| crystal | space group | system | method | result | experimental value |
|---|---|---|---|---|---|
| tungsten molybdenum rhenium silicide (W4Mo4Re3Si22) | C2/m | - | DFT-r2SCAN | theoretical density 8.70 g/cc; energy above the convex hull of competing phases 38 meV/atom; cohesion energy 5.80 eV atom⁻¹; total DOS at the Fermi energy 0.25 per eV per atom | - |
| palladium platinum arsenide (Pd3PtAs8) | R-3 | - | r2SCAN+rVV10 | theoretical density 8.56 g/cc; energy above the convex hull of competing phases 0 meV/atom; cohesion energy 4.08 eV atom⁻¹; total DOS at the Fermi energy 0.07 per eV per atom | - |
| calcium gallium oxide (Ca2Ga2O5) | Ima2 | - | DFT-r2SCAN | theoretical density 4.58 g/cc; cohesion energy 5.30 eV atom⁻¹ | - |
| zinc metal (Zn) | R-3m | - | r2SCAN+rVV10 | theoretical density 7.62 g/cc; energy above the convex hull of competing phases 8 meV/atom; cohesion energy 1.68 eV atom⁻¹; total DOS at the Fermi energy 0.19 per eV per atom | Zn (hcp, P63/mmc): density 7.15 g/cm³, cohesive energy 1.35 eV per atom (0 K) |
| Bi3InO6 | R-3 | - | r2SCAN+rVV10 | theoretical density 8.57 g/cc; energy above the convex hull of competing phases 67 meV/atom; cohesion energy 4.16 eV atom⁻¹ | - |
| iron tungsten nitride (FeWN2) | P63mc | - | DFT-r2SCAN | theoretical density 10.61 g/cc; cohesion energy 5.94 eV atom⁻¹; total DOS at the Fermi energy 0.128 per eV per atom | - |
| nickel hafnium fluoride (NiHfF7) | P2/c | - | r2SCAN+rVV10 | theoretical density 5.94 g/cc; energy above the convex hull of competing phases 71 meV/atom; cohesion energy 5.08 eV atom⁻¹ | - |
| KInF3 | P21/c | - | r2SCAN+rVV10 | theoretical density 3.94 g/cc; energy above the convex hull of competing phases 74 meV/atom; cohesion energy 3.98 eV atom⁻¹ | - |
| TaNiPd | P4/nmm | - | DFT-r2SCAN | theoretical density 13.31 g/cc; energy above the convex hull of competing phases 22 meV/atom; cohesion energy 5.94 eV atom⁻¹; total DOS at the Fermi energy 0.39 per eV per atom | - |
| Sr3La5Mn4Ta4O24 | P1 | - | DFT-r2SCAN | theoretical density 7.17 g/cc; energy above the convex hull of competing phases 28 meV/atom; cohesion energy 6.62 eV atom⁻¹ | - |
| Li8PbHg4Sn3Te16 | P-4m2 | spin-unpolarized | r2SCAN+rVV10 | theoretical density 5.54 g/cc; cohesion energy 2.70 eV atom⁻¹ | - |
| MoO(SO4) | P4/n | - | DFT-r2SCAN | theoretical density 4.34 g/cc; energy above the convex hull of competing phases 57 meV/atom; cohesion energy 4.88 eV atom⁻¹ | - |
| Sr5Hf2N6 | C2/m | - | DFT-r2SCAN | theoretical density 5.67 g/cc; cohesion energy 5.09 eV atom⁻¹ | - |
| Cu2SiF6 | Pa-3 | - | r2SCAN+U | theoretical density 3.76 g/cc; energy above the convex hull of competing phases 111 meV/atom | - |
| Ca3GdCuPd11O16 | Cm | - | DFT-r2SCAN | theoretical density 7.66 g/cc; energy above the convex hull of competing phases 12 meV/atom; cohesion energy 4.66 eV atom⁻¹; total DOS at the Fermi energy 0.13 per eV per atom | - |
| tantalum gallium silicide (TaGaSi) | Cmcm | - | DFT-HSE06 | theoretical density 10.12 g/cc | - |
| Ru2VGe | Fm-3m | - | r2SCAN+rVV10 | theoretical density 10.18 g/cc; energy above the convex hull of competing phases -79 meV/atom; cohesion energy 6.03 eV atom⁻¹; total DOS at the Fermi energy 0.64 per eV per atom | - |
| barium manganese sulfide (BaMn15S16) | Cm | - | DFT-r2SCAN | theoretical density 3.44 g/cc; energy above the convex hull of competing phases 41 meV/atom; cohesion energy 4.22 eV atom⁻¹ | - |
| TeSe3 | P3121 | - | r2SCAN+rVV10 | theoretical density 5.32 g/cc; energy above the convex hull of competing phases 3 meV/atom; cohesion energy 2.66 eV atom⁻¹ | - |
| CsTmZrSe4 | P-1 | - | r2SCAN+rVV10 | theoretical density 5.06 g/cc; energy above the convex hull of competing phases -14 meV/atom | - |
| Ca5Ir2ICl | I4/mcm | - | DFT-r2SCAN | theoretical density 5.02 g/cc; energy above the convex hull of competing phases 43 meV/atom; cohesion energy 4.00 eV atom⁻¹; total DOS at the Fermi energy 0.37 per eV per atom | - |
| intermetallic Li3Au5 | Cmmm | - | DFT-r2SCAN | theoretical density 13.32 g/cc; energy above the convex hull of competing phases -7 meV/atom; cohesion energy 3.19 eV atom⁻¹; total DOS at the Fermi energy 0.23 per eV per atom | - |
| lithium scandium hafnium nitride (Li2ScHfN3) | P21/c | - | DFT-r2SCAN | theoretical density 6.42 g/cc; energy above the convex hull of competing phases 2 meV/atom; cohesion energy 5.58 eV atom⁻¹ | - |
| Pr3RhTe4 | P32 | - | r2SCAN+rVV10 | theoretical density 7.52 g/cc; energy above the convex hull of competing phases -41 meV/atom | - |